First-principles data

Task: estimate the DFT (r2SCAN) result for K2Os3WO12 [Cm].
Answer: critical temperature for antiferromagnetic order 188 K

Q: What does r²SCAN+U give for EuTa₂O₆ [Pnma, no. 62]?
A: The critical temperature for antiferromagnetic order is 1.6 K, the T_ord (mean field) is 3.7 K, the Weiss constant θ is -2.7 K, the energy width of the spin-wave spectrum is 0.30 meV, the spin-wave velocity vsw (maximum) is 0.13 km/s and the slowest magnon speed is 0.05 km/s.

Q: What does DFT (r2SCAN) give for MgCoRhGa [F-43m, no. 216]?
A: The critical temperature for antiferromagnetic order is 460 K and the spin-wave velocity vsw (maximum) is 190 km/s.

Q: What does DFT (r2SCAN) give for Sr₂CoAuN [P4/mmm, no. 123]?
A: The critical temperature for antiferromagnetic order is 289 K, the T_ord (mean field) is 878 K, the energy width of the spin-wave spectrum is 527 meV and the spin-wave velocity vsw (maximum) is 270 km/s.